Calculated properties

According to r²SCAN+SOC, the point defect Agᵢ× in Ca₂AgZn₅ (No. 11) (32-atom cell) has a density of states within about 0.4 eV of the Fermi level of 0.436 states/eV per atom.
According to PBEsol, Si₈C₂Sn₅Ge (No. 38) has a density of states within about 0.4 eV of the Fermi level of 0.240 states/eV per atom.
At the MGGAC level, the point defect V_C× (site 3 of 3) in TiTaNb₂C₃ (No. 160) (28-atom cell) shows a density of states within about 0.4 eV of the Fermi level of 0.336 states/eV per atom.
At the HSE12 level, the point defect Hᵢ× in IrPdSi (No. 216) (48-atom cell) shows a density of states within about 0.4 eV of the Fermi level of 0.256 states/eV per atom.
According to r²SCAN+SOC, the point defect Auᵢ× in SrAuF₄ (No. 140) (24-atom cell) has a density of states within about 0.4 eV of the Fermi level of 0.297 states/eV per atom.
According to optB88-vdW, Zr₂Ge (No. 157) has a density of states within about 0.4 eV of the Fermi level of 0.816 states/eV per atom.
At the r2SCAN level, Cu₇Zn₂ (No. 189) shows a density of states within about 0.4 eV of the Fermi level of 0.272 states/eV per atom.
According to HSE06, the point defect V_C× (next to 3 Nb and 3 Ti) in Ti₂WNb₂C₅ (No. 160) (40-atom cell) has a density of states within about 0.4 eV of the Fermi level of 0.230 states/eV per atom.